## GeRhY [Pnma], neutral germanium-on-rhodium antisite (GeRh), 24-atom host supercell
r²SCAN results
density of states within about 0.4 eV of the Fermi energy: 0.508 states/eV per atom

## Si7C5Ge2 [Imm2], neutral Si vacancy (site 3 of 4), 28-atom cell
PBEsol results
density of states within about 0.4 eV of the Fermi energy: 0.127 states/eV per atom